formula, symmetry, system, experiment, theory, remark, result
H-passivated Si(110) (initially one H per top-layer Si) with HF added at a coverage of 3.2 nm⁻², -, "recoil ejection of SiH2F from the surface, kick along the outward normal to the group SiH2F as a whole, which has 1 Si-Si bond to the surface and whose Si lies 0.95 Å below the highest atom, 1.25 nm² cell at 0 K, one trajectory after a recoil of 5.3 eV", -, r2SCAN molecular dynamics, -, upward displacement of the SiH2F after 11.8 fs 0.530 Å; upward displacement of the SiH2F after 23.8 fs 1.01 Å; upward displacement of the SiH2F after 38.8 fs 1.53 Å; upward displacement of the SiH2F after 55.3 fs 2.01 Å; upward displacement of the SiH2F after 77.8 fs 2.52 Å; upward displacement of the SiH2F after 109.3 fs 3.01 Å
h-BN, -, "C–vacancy complex (C(B)–Va(B)), at the measured lattice, charge -2, atom: C with 3 N at 1.28 to 1.43 Å, part of the defect", -, PBEsol ΔSCF on r2SCAN geometries, "such values missed their lab check; less sure, as charge may have moved towards the hole", C 1s BE shift referenced to the carbon-on-nitrogen defect with charge -1 5.95 eV
Co, Fm-3m, "(221) surface, unreconstructed, vicinal to (111)", "Co (Fm-3m): mean surface energy = 2.282 J/m² (high temperature, near melting point)", DFT-PBEsol, not checked against measurements, surface energy γ 2.8 J/m^2
amorphous indium zinc oxide with an atomic In:Zn ratio of 2:1, -, "Zn atom (bonded to 4 O; 3.86 Å from the defect) at an O vacancy (charge 0; the missing O was bonded to 3 In; nearest metals In at 1.3 Å, In at 1.7 Å, In at 3.4 Å, Zn at 3.5 Å and In at 3.5 Å)", -, HSE06 on r2SCAN geometries, such values missed their lab check; a learned potential made the glass; the structure isn't a minimum in HSE06; it may ionize in a larger cell; includes a lasting rearrangement of the glass, ⁶⁷Zn quadrupole coupling C_Q (eQV_zz/h) 17.4 MHz
transition state in the aqueous cleavage of the Si-C bond of Si(OH)2-CH2 in the ring Si(OH)2CH2(SiH2CH2) (a cluster model of SiC or SiCO) by acid hydrolysis with H3O⁺, -, "3 further explicit waters, etchant at 1 mol/L, direct path with no adduct; at this point: Si-O forms, Si-C breaks and H transfer", -, ωB97M-V/SMD//B3LYP-D4, -, bond order (Wiberg) of the Si–C linkage to the departing fragment 0.48; IAO partial charge of the central Si 1.77 e; q_IAO(leaving C) -1.13 e
β-Si3N4(0001) slab capped with 6.0 NH2/nm² and 6.0 NH/nm², -, "etch step (*N)2(*NH)Sn(NH2) + HF(g) + H2O(g) → (*N)2(*NH)SnF + H2O(g) + NH3(g) (HF replacing NH2, with H2O as the proton's relay; Sn in place of the reacting Si atom), 1.50 nm² cell", -, transition-state theory on HSE06-D3(BJ)//r2SCAN+rVV10 with a CCSD(T) cluster correction, r2SCAN+rVV10 missed its lab check on barriers; a proton is already shared or passed in the adsorbed state; the products lie above the transition state, log₁₀ of the surface reaction rate constant k (s⁻¹) from the adsorbed state at 25 °C 5.3; log₁₀ of the surface reaction rate constant k (s⁻¹) from the adsorbed state at 250 °C 8.4; log₁₀ of the surface reaction rate constant k (s⁻¹) from the adsorbed state at 600 °C 10.0
monoclinic ZrO2, #14, "Si–Y complex (Si(Zr)–Y(Zr)), charge 0, spin 1/2, about C1 symmetry, nucleus: Y with 7 O at 2.14 to 2.39 Å, part of the defect, 4.01 Å from the atom with the most spin", -, DD-PBE0 on HSE06 geometries, "a lower, rearranged state exists; the isotropic part lacks core polarization", ⁸⁹Y isotropic hyperfine coupling constant 0.18 MHz; anisotropic ⁸⁹Y hyperfine parameter b (A∥ = a + 2b) -0.03 MHz
clean Ti(0001), -, "C atom (in C5HF4O2; bonded to H and 2 C, and to 2 Ti of the surface) of reacted hexafluoroacetylacetone (enol) (split into C5HF4O2 (on Ti), 2 × F (on Ti) and H (on Ti)), coverage 0.84 per nm²", -, r2SCAN+rVV10, other products may be lower, r(C-H) 1.09 Å; C–C bond length 1.48 Å; minimum C–Ti bond distance to the substrate 2.46 Å; maximum C–Ti bond distance to the substrate 2.60 Å; vertical distance above the highest heavy atom of the adsorbate-free surface 2.2 Å